crystal  symmetry  system  observed  theory  remark  formation energy per atom [eV/atom]
orthorhombic Sr3BaHF7  Amm2, #38  -  -  PBE  doubtful: it includes the strain energy of another functional's geometry  -3.5
rhombohedral TiRh  R-3m, #166  -  TiRh (phase not stated): formation enthalpy = -143 kJ/mol (calorimetry at 1400 K, high-temperature mixing calorimetry)  PBEsol  -  -0.5
monoclinic Nb2O5 (diniobium pentoxide)  P2/m, #10  -  formation enthalpy = -454 kcal/mol (high-temperature form, 298 K)  PBE  doubtful: it includes the strain energy of another functional's geometry  -2.7
SnTeSe  -  sheet  -  MACE-MPA-0 (machine-learned potential)  -  -0.2
trigonal CdHg3S4  P3m1, #156  -  -  PBE  -  -0.3
La5Sn3  P63/mcm  -  -  PBE  -  -0.7
orthorhombic Cr2PBr2I  Pmm2, #25  in the ferromagnetic phase  -  r2SCAN+rVV10  -  -0.7
monoclinic Ga6P3AsSb2  Pm, #6  -  -  PBE  doubtful: it includes the strain energy of another functional's geometry  -0.3
cubic Mg3Pt3As4  P-43m, #215  -  -  PBEsol  -  -0.3
hexagonal VGa2  P6_422, #181  -  -  rSCAN  -  -0.1
orthorhombic Gd2Cd3Bi4  Cmce, #64  -  -  PBE+U  -  -0.2
hexagonal TaNbC2  P-6, #174  -  -  PBE  doubtful: it includes the strain energy of another functional's geometry  -0.1
ZnO  P63/mmc  -  ZnO (zincite, P63mc): formation enthalpy = -348.28 kJ/mol (298 K)  PBEsol+D3  -  -1.2
hexagonal ZrNi6Si6  P6/mmm, #191  -  -  MACE-MPA-0 (machine-learned potential)  -  -0.6
cubic RuAg2  Fm-3m, #225  -  -  LAK  doubtful: it includes the strain energy of another functional's geometry  0.9
cubic Mg3CdO4  Pm-3m, #221  -  -  PBE  doubtful: it includes the strain energy of another functional's geometry  -2.1
Si2CGe  Cm  -  -  PBE  -  0.2
Na2Au  I4/mcm  -  -  LDA  -  -0.2
monoclinic W3Ta  P2/m, #10  -  -  RPBE  doubtful: it includes the strain energy of another functional's geometry  -0.1
MoSi  P213  -  -  PET-MAD-S 1.6 (machine-learned potential)  -  -0.4
trigonal Au3Bi2PS6  P-3m1, #164  -  -  PBE  -  0.1
monoclinic Cd2ZnS2Se  Cm, #8  -  -  PET-MAD-S 1.6 (machine-learned potential)  -  -0.8
tetragonal Pt6SbP  I4mm, #107  -  -  r²SCAN  doubtful: it includes the strain energy of another functional's geometry  -0.1
tetragonal CdBe2Ge2  P4/nmm, #129  -  -  PET-MAD-S 1.6 (machine-learned potential)  -  0.3
rhombohedral TaSi4C5  R3m, #160  -  -  PET-OMat-S (machine-learned potential)  -  -0.1
tetragonal Mn2PdZn  P4/mmm, #123  -  -  SevenNet-l3i5 (machine-learned potential)  doubtful: it relaxed to a cell whose proportions differ from the given one's by over 8%  -0.1
monoclinic In4Ga3As3Sb4  Cm, #8  -  -  PET-OMat-S (machine-learned potential)  -  -0.2
tetragonal BaPbTiSnO6  P4/nmm, #129  -  -  TPSS  doubtful: it includes the strain energy of another functional's geometry  -2.3
1T-platinum(IV) selenide  P-3m1, #164  -  -  MACE-MPA-0 (machine-learned potential)  doubtful: it includes the strain energy of another functional's geometry  -0.3
rock-salt GeSe  Fm-3m  -  GeSe (Pnma): formation enthalpy = -50.3 kJ/mol (298.15 K)  PBEsol  -  -0.2
trigonal CdSiCTe  P3m1, #156  -  -  MACE-MPA-0 (machine-learned potential)  -  0.6
orthorhombic Pb3HfF10  Pmmm, #47  -  -  BLYP  doubtful: it includes the strain energy of another functional's geometry  -3.0